DFT results

PBEsol on HSE06 geometries run on InGaZnO4 (space group P2/m), vacancy on the In sublattice (V_In), row-ordered Ga/Zn, charge state -2, S = 1/2, at the In site coordinated by 6 O (average distance 2.19 Å), approximately Cs symmetry finished: total gallium spin population = 0.00 electrons, total indium spin population = -0.01 electrons, total oxygen spin population = 0.95 electrons, total zinc spin population = 0.06 electrons